PBEsol ΔSCF on r2SCAN+rVV10 geometries run on α-cristobalite SiO2(101) with 2.4 OSiMe3 and 2.4 OH per nm², Cl atom (bonded to Si; accepting an H bond from O; one of 2 alike) of intact adsorbed SiCl2, coverage 0.61 per nm² (remark: its lab check passed, but had no case like this; one of several forms of this termination; at best metastable, as a reacted form is lower) finished: core-level Cl 2p3/2 binding energy (from the vacuum level of the adsorbate-free surface, calibrated to one measured line) = 203.84 eV
r2SCAN ΔSCF on r2SCAN+rVV10 geometries run on Si₀.₅Ge₀.₅(100)-(2×1) with the dangling bond of every dimer atom saturated by one H, Cl atom (in AlCl2; bonded to Al; one of 2 alike) of the adsorbed product of the step Si-H* + AlCl3 → Si-AlCl2* + HCl, coverage 0.82 per nm² (remark: its lab check passed, but had no case like this; one random arrangement of the alloy; the product may have lower forms) finished: core-level Cl 2p3/2 binding energy (from the vacuum level of the adsorbate-free surface, calibrated to one measured line) = 204.20 eV